Calculated properties

LiAsF6 (Fm-3m) by r2SCAN -> formation energy -2.57 eV/atom
Cu2NbCl7 (P1) by the Bethe-Salpeter equation (on r²SCAN's bands) -> binding energy of the lowest singlet exciton by the Bethe-Salpeter equation 0.249 eV, height of the first bright exciton above the lowest singlet 0.000 meV, total oscillator strength of the first bright exciton 0.69 per nm³, height of the lowest singlet exciton above the lowest triplet 80.2 meV
CaTaO2N (P212121) by r²SCAN+rVV10 -> net magnetic moment 0.00 μB/atom
RbPtBr3 (C2/m) by HSE06 -> calculated band gap 2.81 eV
SmN (Fm-3m) by the free ion's multiplets -> free f ion's effective moment at 300 K 1.6 μB
LiCaBi2 (Fm-3m) by r2SCAN -> density 6.93 g/cm³, energy above competing phases 173 meV/atom, cohesive energy 2.61 eV/atom, states at Fermi level 0.45 per eV per atom
Cd2PbAs2 (P-3m1) by r2SCAN -> formation energy -0.18 eV/atom
NpB6 (Pm-3m) by r2SCAN -> density 7.25 g/cm³, energy above competing phases -31 meV/atom, cohesive energy 6.40 eV/atom, states at Fermi level 0.25 per eV per atom
Nb2TcOs (Fm-3m) by r2SCAN -> formation energy -0.34 eV/atom
SrAu2Ga5 (P4mm) by r²SCAN+rVV10, from the Fermi surface -> mean plasma frequency 5.61 eV
Ba2Ca7B18S36 (P-3) by HSE06 -> volume 21.8 Å³/atom
2H-LiNbSe2 by HSE06 -> calculated band gap 1.01 eV